First-principles data

Q: What does r²SCAN give for monoclinic Cs2P4O11 [C2]?
A: The formation energy from the elements is -2.3 eV/atom.

Q: What does r2SCAN+rVV10 give for monoclinic BeHg3Te2Cl4 [Cc]?
A: The formation energy from the elements is -0.9 eV/atom.

Task: estimate the r2SCAN+rVV10 result for Ra4CuO5 [Immm].
Answer: formation energy from the elements -2.3 eV/atom

Q: What does r²SCAN give for YNiGa [Pnma]?
A: The formation energy from the elements is -0.7 eV/atom.

Q: What does r2SCAN+rVV10 give for rhombohedral Zr2SBr2 [R-3m]?
A: The formation energy from the elements is -1.6 eV/atom.

Task: estimate the r2SCAN+U result for tetragonal MnB2O4 [I-42d].
Answer: formation energy from the elements -2.3 eV/atom

Task: estimate the r²SCAN result for orthorhombic Os3W2V3 [Pmm2].
Answer: formation energy from the elements -0.2 eV/atom

Q: What does PBE give for tetragonal BeCuS2 [I-42d]?
A: The formation energy from the elements is -0.6 eV/atom.

Task: estimate the r²SCAN result for hexagonal AlIr3Np2 [P63/mmc].
Answer: formation energy from the elements -0.9 eV/atom

Q: What does r²SCAN give for cubic PtAsS [P213]?
A: The formation energy from the elements is -0.5 eV/atom.

Task: estimate the r2SCAN+rVV10 result for orthorhombic LuSrLiTe3 [Cmcm].
Answer: formation energy from the elements -1.6 eV/atom

Task: estimate the r²SCAN result for tetragonal SnCrCu2S4 [I-42m].
Answer: formation energy from the elements -0.5 eV/atom

Task: estimate the r²SCAN result for monoclinic K3Te7 [C2/m].
Answer: formation energy from the elements -0.6 eV/atom

Q: What does r²SCAN give for AgFeO3 [R-3c]?
A: The formation energy from the elements is -0.7 eV/atom.

Q: What does r²SCAN give for orthorhombic PtPd5Ba5 [Amm2]?
A: The formation energy from the elements is -0.6 eV/atom.

Task: estimate the PBEsol result for orthorhombic Al2SmLa3 [Pmc21].
Answer: formation energy from the elements -0.2 eV/atom